| formula | symmetry | system | theory | remark | result | experiment |
|---|---|---|---|---|---|---|
| InAlN₂ | #8 | Si at the Al position (Si_{Al}) (site 2 of 3), doped with 11.1% silicon | r2SCAN meta-GGA | - | computed largest eigenvalue gap in the neighborhood of the Fermi level 1.460 eV; computed highest occupied to lowest unoccupied eigenvalue gap 0.000 eV | Al0.5In0.5N (alloy, wurtzite, P63mc): optical gap = 2.56 eV (film, sputtered on sapphire, degenerate n-type 10^20-10^21 cm-3, Burstein-Moss shifted) |
| zinc-blende GaP | F-43m | neutral Ga vacancy, 32-atom cell, P-rich | r2SCAN+D3(BJ) | doubtful: it includes the strain energy of another functional's geometry | E_f 3.89 eV | - |
| B₂NP | #160 | (11-20) surface plane, 8.6 Å thick | rSCAN | doubtful: it includes the strain energy of another functional's geometry | surface energy σ 0.47 J/m² | - |
| IrCu | #166 | (11-20) surface plane, 8.0 Å thick | GGA-PBEsol | - | near-Fermi-level density of states (DOS, window half-width ≈ 0.2 eV) 1.224 states/eV per atom | - |
| half-Heusler ScNiSb | - | (110) surface plane, 10.7 Å thick | PBE0 | - | computed minimum vertical band gap 1.059 eV | - |
| RuNiAgAl₂ | #107 | Pd at the Ru position (Pd_{Ru}), 1 out of 5 | AM05 | doubtful: it includes the strain energy of another functional's geometry | ΔE_sub -1.19 eV | - |
| NbWO4 | I-4m2 | - | PET-OMAD-S (machine-learned potential) | - | G_VRH 72.08 GPa; polycrystalline Young's modulus (Hill) 194.0 GPa; elastic constant C11 713.3 GPa; elastic constant C12 87.28 GPa; elastic constant C13 35.38 GPa; elastic constant C33 309.2 GPa | - |
| Sb₄SeTe₅ | #10 | two-dimensional structure, 1 layer thick | MACE-MPA-0+D3(BJ) (machine-learned potential) | - | formation energy from the elements -0.08 eV per atom | - |
| HfSn₃S₈ | #164 | - | HSE06@PBE | - | computed bandgap energy 1.58 eV | - |
| InBAs2 | R3m | (11-20) surface, 5.7 Å film | revPBE+D3(BJ) | - | surface energy σ 0.46 J/m² | - |
| AuCuSn₂ | #44 | (010) surface plane, 5.2 Å thick | PBE+D3(BJ) | - | work function φ 4.41 eV | - |
| CoNiCu | Imm2 | (110) surface, 10.1 Å film | GGA-PBEsol | - | surface energy σ 2.07 J/m² | - |
| Pd3P | Pnma | Te substituting for P, 1 in 8 | r2SCAN meta-GGA | - | length of lattice vector a 6.208 Å; b-axis length 7.447 Å; unit-cell parameter c 5.219 Å; doped-site bond distance d_avg, averaged over the 8 nearest neighbours 2.625 Å; atomic volume change ΔΩ/Ω_0 2.934 % | - |
| GeSb₂STe₃ | #160 | two-dimensional structure, 1 layer thick | rev-vdW-DF2 | - | cleaving energy 0.37 J/m² | - |
| ZrCl₂ (zirconium dichloride) | - | two-dimensional structure | HSE06@PBE | - | valence band maximum below the vacuum level 4.01 eV | - |
| AlN (aluminum nitride) | #216 | (110) surface plane, 9.3 Å thick | GGA-PBEsol | - | ⟨d_NN⟩ 1.848 Å; slab thickness between the outermost nuclei 7.725 Å; closest atom–atom distance 1.788 Å | - |